Calculated properties

r2SCAN+rVV10 predicts that the reaction C4H7O* + H2 → C4H8O + H* at a full inhibitor layer of butanoic acid (bound by nPrCOOH → C4H7O* + O* + ½ H2; 3.9 per nm²) on clean Mo(110) (cell footprint 1.54 nm²) (remark: the top comes before the co-reactant splits) has a H–C separation at the saddle point for the bond that forms of 1.65 angstrom, an interatomic H–H distance at the TS for a bond that breaks of 1.02 angstrom and a lower bound for the imaginary normal-mode frequency of the first-order saddle point of 663 cm^-1.
transition-state theory on r2SCAN+rVV10 gives the reaction Al(iBu)3 → C12H26Al* + H* (by C-H scission; Al(iBu)3 = triisobutylaluminium) at a full inhibitor layer of aniline (bound by aniline → C6H6N* + ½ H2; 5.4 per nm²), less one molecule per cell, on bare Cu(111) (1.48 nm² cell, gas at 10 Pa) (remark: not checked against measurements; assumes that the H is carried off; with estimated vibrations) a base-10 logarithm of the per-site net rate in s⁻¹ at 150 °C, assuming no competing reactions of -11.3, a base-10 logarithm of the per-site net rate in s⁻¹ at 250 °C, assuming no competing reactions of -9.6 and a base-10 logarithm of the per-site net rate in s⁻¹ at 350 °C, assuming no competing reactions of -8.4.
r2SCAN+rVV10 gives the reaction C3H9Si* → CH3* + C2H6Si* at a full inhibitor layer of (dimethylamino)trimethylsilane (bound by SiMe3(NMe2) → SiC3H9* + C2H6N*; 1.1 per nm²) on Ru(0001), with a quarter layer of O in hcp hollows (2×2) (1.76 nm² cell) (remark: this method missed its lab check on layers' densities and losses) an activation barrier of 0.99 eV.
rev-vdW-DF2//r2SCAN+rVV10 predicts that the reaction [C5H8N]* + Ru(tmm)(CO)3 → [C5H8N]Ru(tmm)(CO)2* + CO (Ru(tmm)(CO)3 = tricarbonyl(trimethylenemethane)ruthenium) at a full inhibitor layer of pentanenitrile (bound by BuCN → C5H8N* + ½ H2; 2.8 per nm²) on bare TiN(100) (1.78 nm² cell) (remark: not checked against measurements; its electronic state is in doubt) has an energy barrier with respect to the adsorbed state of 1.85 eV.
r2SCAN+rVV10 predicts that the reaction O-H* + HfCp(NMe2)3 → O-Hf(C5H5)(NMe2)2* + HNMe2 (HfCp(NMe2)3 = (cyclopentadienyl)tris(dimethylamido)hafnium) at a full inhibitor layer of (dimethylamino)dimethyl(octyl)silane (bound by SiMe2(nOct)(NMe2) + H* → SiC10H23* + C2H7N; 2.8 per nm²), less one molecule per cell, on a-SiO2 (4.1 OH/nm²) (cell footprint 1.45 nm²) (remark: an unconfirmed saddle; one patch of a glass that a learned potential made; the reference layer relaxed to a lower form; the slab has a lower form) has a transition-state Bader charge of the reacting O atom of -1.53 e, a transition-state Bader charge of the reacting H atom of 0.61 e, a transition-state Bader charge of the reacting Hf atom of 2.38 e and a transition-state Bader charge of the reacting N atom of -1.27 e.
r2SCAN+rVV10 gives the reaction [C6H6N]* + MoCl5 → Cl* + [C6H6N]MoCl4 at a full inhibitor layer of aniline (bound by aniline + OH* → C6H6N* + H2O; 4.6 per nm²) on hydroxylated monoclinic HfO2(-111), with 2.3 terminal OH and 2.3 bridging OH per nm² (1.31 nm² cell) (remark: an unconfirmed saddle) a TS bond length of the reacting Mo–N pair of 2.58 angstrom, a TS bond length of the reacting Cl–Hf pair of 3.90 angstrom and a TS bond length of the reacting N–Hf pair of 2.32 angstrom.
transition-state theory on optB88-vdW//r2SCAN+rVV10 predicts that the reaction C3H7O* + H2O → iPrOH + OH* at a full inhibitor layer of isopropanol (bound by iPrOH → C3H7O* + ½ H2; 4.0 per nm²) on clean W(110) (supercell area 1.48 nm², p_gas = 10 Pa) (remark: r2SCAN+rVV10 missed its lab check on layers' densities and losses; includes a rearrangement of the surface; the loss may only thin the layer; the top comes before the co-reactant splits) has a base-10 logarithm of the per-site net rate in s⁻¹ at 150 °C, assuming no competing reactions of -1.8, a base-10 logarithm of the per-site net rate in s⁻¹ at 250 °C, assuming no competing reactions of -0.2, a base-10 logarithm of the per-site net rate in s⁻¹ at 350 °C, assuming no competing reactions of 0.8 and a base-10 logarithm of the per-site net rate in s⁻¹ at 450 °C, assuming no competing reactions of 1.3.
transition-state theory on optB88-vdW//r2SCAN+rVV10 predicts that tetrakis(dimethylamido)hafnium adsorbed on a full inhibitor layer of 3-hexyne (bound by hexyne + H* → C6H11*; 2.7 per nm²) on model native oxide of W: a-WO3, 4.1 OH nm⁻² (cell footprint 1.46 nm²) (remark: not checked against measurements; a structure isn't fully relaxed; one patch of a glass that a learned potential made; with estimated vibrations) has an Arrhenius parameter Ea of molecular desorption at 250 °C of 0.84 eV, a log10 of the molecular desorption rate constant in s⁻¹ at 150 °C of 9.0, a log10 of the molecular desorption rate constant in s⁻¹ at 250 °C of 11.0 and a log10 of the molecular desorption rate constant in s⁻¹ at 350 °C of 12.2.
transition-state theory on r2SCAN+rVV10 gives the reaction MoCl5 → MoCl4* + Cl* at a full inhibitor layer of acetylacetone (enol) (bound by Hacac + OH* → C5H7O2* + H2O; 2.5 per nm²), less one molecule per cell, on disordered RuO2 layer on Ru(0001), with 3.8 OH per nm² (a model of ruthenium's native oxide) (1.57 nm² cell, gas at 10 Pa) (remark: not checked against measurements; one patch of a glass that a learned potential made; with estimated vibrations) an activation energy for reaction out of the adsorbed state from the Arrhenius equation at 400 °C of 0.80 eV, a log10 of the prefactor of the reaction from the adsorbed state in s⁻¹ at 400 °C of 13.2, a log10 of the first-order rate constant for reaction of the adsorbed species, in s⁻¹, at 400 °C of 7.2 and a log10 of the forward turnover frequency in s⁻¹ at 400 °C, neglecting the reverse reaction of 4.1.
r2SCAN+rVV10 predicts that the reaction C4H10O3P* + H2 → BuPO3H2 + H* at a full inhibitor layer of butylphosphonic acid (bound by BuPO3H2 → PC4H10O3* + H*; 3.8 per nm²) on bare C54-TiSi2(001) slab (cell footprint 1.57 nm²) (remark: the slab has a lower form) has a H–O separation at the saddle point for the bond that forms of 1.25 angstrom, an interatomic H–H distance at the TS for a bond that breaks of 0.96 angstrom, a shorter of the two scissile oxygen–titanium bond distances at the transition state of 1.91 angstrom, an oxygen–titanium distance in the transition state for the longer of the two such bonds broken in the reaction of 3.71 angstrom, a lower bound for the imaginary normal-mode frequency of the first-order saddle point of 646 cm^-1 and a ΔZPE‡ relative to the separated reactants of 0.09 eV.
HSE06-D3(BJ)//r2SCAN+rVV10 gives MoCl5 adsorbed on a full inhibitor layer of CF3COOH (bound by CF3COOH + OH* → C2O2F3* + H2O; 3.6 per nm²), less one molecule per cell, on a-Al2O3 (7.2 OH/nm²) (cell footprint 1.11 nm²) (remark: not checked against measurements; one patch of a glass that a learned potential made; the slab has a lower form) an adsorption energy for molecular (undissociated) adsorption, negative if favorable of -1.21 eV.
optB88-vdW//r2SCAN+rVV10 gives the reaction MoO2(acac)2 → C10H13MoO6* + H* (by C-H scission, on the surface's metal atoms; MoO2(acac)2 = bis(acetylacetonato)dioxomolybdenum) on bare c-TaN(100) (distorted) (cell footprint 1.54 nm²) (remark: not checked against measurements; a structure isn't fully relaxed; its electronic state is in doubt; other bonds change too; the ideal slab's distortion is peculiar to this cell) an E(adsorbed products) − E(separated reactants) of -7.41 eV.
transition-state theory on rev-vdW-DF2//r2SCAN+rVV10 predicts that the reaction Co(CO)3(NO) → Co(CO)3* + NO* on clean Co(0001) (supercell area 0.84 nm², p_gas = 10 Pa) (remark: this method missed its lab check on sticking probabilities; the product can fall back, so it assumes a further step that takes 1 s; with estimated vibrations) has a base-10 logarithm of the per-site net rate in s⁻¹ at 150 °C, assuming no competing reactions of -0.8, a base-10 logarithm of the per-site net rate in s⁻¹ at 250 °C, assuming no competing reactions of -0.6, a base-10 logarithm of the per-site net rate in s⁻¹ at 350 °C, assuming no competing reactions of -0.4 and a base-10 logarithm of the per-site net rate in s⁻¹ at 450 °C, assuming no competing reactions of -0.3.
rev-vdW-DF2//r2SCAN+rVV10 predicts that the reaction Cl* + Hf(MeCp)2Me(OMe) → Me* + Hf(MeCp)2Cl(OMe) (Hf(MeCp)2Me(OMe) = methoxo(methyl)bis(methylcyclopentadienyl)hafnium) on 2×1-reconstructed Si(100) with both atoms of each dimer terminated by one Cl apiece (cell footprint 1.18 nm²) (remark: not checked against measurements) has an E(adsorbed products) − E(separated reactants) of -1.72 eV, an overall reaction energy, separated reactants to separated products of -1.25 eV and an E_des of the gaseous product of 0.47 eV.
transition-state theory on optB88-vdW//r2SCAN+rVV10 (no better than guessing on published processes) gives the initial uptake of (cyclopentadienyl)tris(dimethylamido)hafnium with no inhibitor on bare Cu(111) versus β-Si3N4(0001) with 6.0 Cl and 6.0 NH per nm² (under 10 Pa of precursor) (remark: r2SCAN+rVV10 missed its lab check on sticking probabilities; first steps on ideal surfaces, not a film's selectivity; the limits are for a further step that takes 1 s or no time; this approach missed its lab check on selectivity; uptake on Cu(111) may be too high; uptake on chlorinated Si3N4 may be too high) a lower limit of log10 of the uptake rate on Cu(111) over that on chlorinated Si3N4 (150 °C) of 34.7, a lower limit of log10 of the uptake rate on Cu(111) over that on chlorinated Si3N4 (250 °C) of 29.4, a lower limit of log10 of the uptake rate on Cu(111) over that on chlorinated Si3N4 (350 °C) of 25.3, a upper limit of log10 of the uptake rate on Cu(111) over that on chlorinated Si3N4 (150 °C) of 41.9, a upper limit of log10 of the uptake rate on Cu(111) over that on chlorinated Si3N4 (250 °C) of 35.2 and a upper limit of log10 of the uptake rate on Cu(111) over that on chlorinated Si3N4 (350 °C) of 30.2.
transition-state theory on r2SCAN+rVV10 predicts that the reaction [C6H6N]* + Ru(tmm)(CO)3 → [C6H6N]Ru(tmm)(CO)2* + CO (Ru(tmm)(CO)3 = tricarbonyl(trimethylenemethane)ruthenium) at a full inhibitor layer of aniline (bound by aniline → C6H6N* + H*; 3.6 per nm²) on clean CoSi2(111) terminated by a Si-Co-Si trilayer (supercell area 1.10 nm², p_gas = 10 Pa) (remark: not checked against measurements; from a constrained structure, not a true saddle; with estimated vibrations) has a log10 of the prefactor of the reaction from the adsorbed state in s⁻¹ at 250 °C of 10.7 and a log10 of the first-order rate constant for reaction of the adsorbed species, in s⁻¹, at 250 °C of -40.9.
optB88-vdW//r2SCAN+rVV10 gives the reaction HfCl4 → HfCl3* + Cl* at a full inhibitor layer of aniline (bound by aniline + OH* → C6H6N* + H2O; 3.3 per nm²) on hydroxylated hexagonal La2O3(0001) slab with a surface OH concentration of 10.0 nm⁻² (cell footprint 1.20 nm²) (remark: not checked against measurements; from a constrained structure, not a true saddle; other bonds change too; the slab has a lower form; the surface has many forms, and lower ones may exist; the top may be a constrained point on the way into the layer) a TS energy relative to separated reactants of -0.06 eV and a shift of the transition-state energy by the inhibitor, inhibited less uninhibited surface, each at its best site of 2.85 eV.
r2SCAN+rVV10 predicts that the reaction [C6H12BO2]* + Ru(tmm)(CO)3 → [C6H12BO2]Ru(tmm)(CO)2* + CO (Ru(tmm)(CO)3 = tricarbonyl(trimethylenemethane)ruthenium) at a full inhibitor layer of pinacolborane (bound by HBpin + H* → BC6H12O2* + H2; 1.7 per nm²) on amorphous Si3N4 film surface with NH2 and NH site densities of 4.3 and 4.3 nm⁻², respectively (cell footprint 1.16 nm²) (remark: not checked against measurements; its edge-sharing tetrahedra may be unusually reactive; one patch of a glass that a learned potential made; the slab has a lower form) has a TS energy relative to separated reactants of 1.61 eV, an energy barrier with respect to the adsorbed state of 2.18 eV, an E(adsorbed products) − E(separated reactants) of 1.23 eV and an overall reaction energy, separated reactants to separated products of 1.24 eV.
optB88-vdW//r2SCAN+rVV10 predicts that the reaction O-H* + Ru(dmbd)(CO)3 → O-Ru(CO)3(dmbd·H)* (Ru(dmbd)(CO)3 = tricarbonyl(2,3-dimethylbutadiene)ruthenium) on OH-terminated wurtzite ZnO(0001) with a bridging hydroxyl density of 5.6 nm⁻² (cell footprint 1.08 nm²) (remark: r2SCAN+rVV10 missed its lab check on barriers; a lower path may exist; the polar slab has an unscreened field) has a TS energy relative to separated reactants of 0.75 eV.
transition-state theory on optB88-vdW//r2SCAN+rVV10 predicts that the reaction O-H* + Ru(PhEt)(Et-chd) → O-Ru(PhEt)(Et-chd·H)* (Ru(PhEt)(Et-chd) = (1-ethyl-1,4-cyclohexadiene)(ethylbenzene)ruthenium) on OH-terminated wz-CoO(0001), 5.7 bridge-bonded OH per nm², a model for cobalt's native oxide (supercell area 1.40 nm², p_gas = 10 Pa) (remark: r2SCAN+rVV10 missed its lab check on sticking probabilities; a lower path may exist; crowded by its periodic images; the product can fall back, so it assumes a further step that takes 1 s; this method nearly closes the oxide's gap; with estimated vibrations) has a base-10 logarithm of the per-site net rate in s⁻¹ at 150 °C, assuming no competing reactions of -5.9, a base-10 logarithm of the per-site net rate in s⁻¹ at 250 °C, assuming no competing reactions of -7.4, a base-10 logarithm of the per-site net rate in s⁻¹ at 350 °C, assuming no competing reactions of -8.4 and a base-10 logarithm of the per-site net rate in s⁻¹ at 450 °C, assuming no competing reactions of -9.2.
rev-vdW-DF2//r2SCAN+rVV10 gives the reaction Ru(dmpd)* + H2 → RuH* + Hdmpd on a-TiO2:OH (4.1 per nm²) with O-Ru(dmpd)* from the O-H* + Ru(dmpd)2 → O-Ru(dmpd)* + Hdmpd step (cell footprint 1.46 nm²) (remark: not checked against measurements; one patch of a glass that a learned potential made; the precursor's own reaction is doubtful) an energy barrier with respect to the adsorbed state of 0.30 eV, a TS energy relative to separated reactants of -0.07 eV, an E(adsorbed products) − E(separated reactants) of -0.31 eV, an overall reaction energy, separated reactants to separated products of 2.97 eV and an E_des of the gaseous product of 3.28 eV.
transition-state theory on optB88-vdW//r2SCAN+rVV10 gives the reaction [C6H6N]* + Ru(tmm)(CO)3 → [C6H6N]Ru(tmm)(CO)2* + CO (Ru(tmm)(CO)3 = tricarbonyl(trimethylenemethane)ruthenium) at a full inhibitor layer of aniline (bound by aniline → C6H6N* + ½ H2; 3.0 per nm²) on clean Rh(111) (supercell area 0.99 nm², p_gas = 10 Pa) (remark: not checked against measurements; an unconfirmed saddle; its electronic state is in doubt; r2SCAN+rVV10's magnetism here may be an artefact; with estimated vibrations) a log10 of the first-order rate constant for reaction of the adsorbed species, in s⁻¹, at 250 °C of -4.9.
r2SCAN+rVV10 gives H2O adsorbed on a full inhibitor layer of bis(dimethylamino)dimethylsilane (bound by SiMe2(NMe2)2 + H* → SiC4H12N* + C2H7N; 2.0 per nm²) on amorphous MoO3 with 4.1 OH per nm² (a model of molybdenum's native oxide) (1.46 nm² cell) (remark: this method missed its lab check on layers' densities and losses; one patch of a glass that a learned potential made) an adsorption energy for molecular (undissociated) adsorption, negative if favorable of -0.90 eV.